Calculated properties

Within PBE+D3(BJ), NbWS3Te (space group P3m1) is found to have a D(E) averaged from about 0.2 eV below to about 0.2 eV above EF of 0.467 states/eV per atom.
Within SevenNet-l3i5 (machine-learned potential), LaRe₂SiC (space group Cmcm) is found to have an E_f of -0.46 eV/atom.
Within DFT-PBEsol, Cs₂CdPbI₆ (space group Fm3̄m) is found to have a theoretical density of 5.014 g cm⁻³, a mean nearest-neighbour (NN) spacing of 3.228 Å, a lattice constant a of 12.13 Å and an avg. NN distance at the I site (2 neighbors) of 3.032 Å.
CdZnS₂ (space group R3m) was studied in DFT-PBEsol, where its calculated Eg (direct) equals 1.248 eV.